{"formula": "m-zirconium dioxide", "case": "(V_O–Sc_Zr) defect complex, charge +2, spin 1/2, on the O site with 3 Zr at a mean 2.09 Å, about C1 symmetry, nucleus: Zr with 6 O at 2.03 to 2.26 Å, 3.61 Å from the atom with the most spin", "xc": "r2SCAN on HSE06 geometries", "remark": "the isotropic part is numerically unsure by about 3 MHz; the isotropic part lacks core polarization; in a test radical the isotropic part was over 25% off the all-electron value", "isotropic ⁹¹Zr hyperfine coupling a [MHz]": 2.44}
{"formula": "HfZrO4", "sg": "Pc", "case": "W on Hf's site next to a vacancy of Zr, polar orthorhombic phase, Hf and Zr in alternate (001) planes, charge -1, spin 1/2, about C1 symmetry, nucleus: Zr with 7 O at 2.00 to 2.29 Å, 2.13 Å from the atom with the most spin", "xc": "DFT-HSE06", "remark": "this charge is never the stable one; the isotropic part is numerically unsure by about 3 MHz; the isotropic part lacks core polarization", "isotropic ⁹¹Zr hyperfine coupling a [MHz]": 10.9}